First-principles data

| Compound | Symmetry | System | Theory | Remark | Result |
|---|---|---|---|---|---|
| hydroxylated (-111) face of monoclinic-phase HfO2 bearing 2.3 terminal and 2.3 bridging OH groups per square nanometer | - | C atom (bonded to 2 F, and to O and Hf of the surface) of intact adsorbed CF2, surface concentration Γ = 0.76 nm⁻² | r2SCAN on r2SCAN+rVV10 geometries | at best metastable, as a reacted form is lower; a bond of the surface opens | ground-state Bader charge of C 1.28 e; Bader atomic charge q(C) in the core-hole final state, hole charge counted 0.66 e; screening electrons gained by the adsorbate with the core hole (Bader count, which overstates charge transfer) 0.85 |
| α-cristobalite SiO2(101) with 4.9 single silanols per nm² | - | C atom (bonded to 3 H and C; one of 6 alike) of intact adsorbed La(iPrCp)3, coverage 0.61 per nm² | r2SCAN on r2SCAN+rVV10 geometries | - | ground-state Bader charge of C 0.10 e |
| (2×1)-reconstructed Si(100) surface with each dimer atom capped by one H | - | C atom (in C8H18N2Ni; bonded to 2 N and C) of the adsorbed product of the step Si-H* + Ni(iPr-amd)2 → Si-Ni(iPr-amd)* + HiPr-amd (iPr-amd = N,N'-diisopropylacetamidinato), surface concentration Γ = 0.85 nm⁻² | r2SCAN on r2SCAN+rVV10 geometries | the product may have lower forms | ground-state Bader charge of C 1.20 e |
| 4H-SiC | P63mc | B on C's site next to vanadium (V, which isn't a vacancy) on Si's site, 4H polytype, charge 0, on the C site with 4 Si at 1.89 Å and the Si site with 4 C at 1.88 to 1.89 Å, atom: C with 3 Si at 1.88 to 1.89 Å and 1 V at 1.94 Å, 1.9 Å from the defect | r²SCAN | - | ground-state Bader charge of C -2.40 e; defect-induced change in the Bader charge on carbon 0.33 e |
| bare, unpassivated amorphous Al2O3 | - | C atom (bonded to 2 C and N) of intact adsorbed aniline, surface concentration Γ = 0.90 nm⁻² | r2SCAN on r2SCAN+rVV10 geometries | one small patch, and a learned potential made the glass | ground-state Bader charge of C 0.17 e; Bader atomic charge q(C) in the core-hole final state, hole charge counted -0.89 e; screening electrons gained by the adsorbate with the core hole (Bader count, which overstates charge transfer) 0.11 |